Computed values

| crystal | space group | case | method | static dielectric constant |
|---|---|---|---|---|
| CsPdO6Br | P312 | - | GGA-PBEsol | 8.9 |
| Sr2ZnO3 | Pnma, no. 62 | ε_biax = +2% in the (100) plane, all other strains zero | GGA-PBEsol | 16.1 |